DFT results

compound; symmetry; case; method; ΔM_tot per vacancy [Bohr magnetons]
As₄Mg₁₁Se₅; I-4m2; neutral selenium vacancy (VSe); r²SCAN; 0.00
Gd₈O₁₉Si₄; P1; neutral silicon vacancy (VSi); r²SCAN; 0.00
As₁₈H₁₆S₂₂; P-1; neutral arsenic vacancy (VAs); r²SCAN+rVV10; 1
Cu₂In₂Li₃S₁₀Tl₃; C2; neutral copper vacancy (VCu); r²SCAN; 0.00
Co₅Pt₄; I4/mmm; neutral platinum vacancy (VPt); r²SCAN; -0.03
AcO₃Ru; Pnma; neutral oxygen vacancy (VO); r²SCAN; 0.00
N₃Sr₂Ta; C2/c; neutral nitrogen vacancy (VN); r²SCAN; 1
AlAsO4; P3121; neutral O vacancy; r²SCAN; 0.00